Simulation summary

rSCAN predicts that Sc2CdCs4Cl12 [R-3m] (remark: doubtful) has an effective mass of electrons of 2.39 m_0.
HSE06 hybrid DFT predicts that CdB2O4 [I4/m] (fixed MgB2O4 cell) has an effective mass of electrons of 0.58 m_0.
DFT-LDA gives Al2HfF8 [C2/m] (remark: doubtful) an effective mass of electrons of 8.42 m_0.
DFT-LDA gives ZrK2I4Br2 [I4/m] (remark: doubtful) an effective mass of electrons of 0.90 m_0.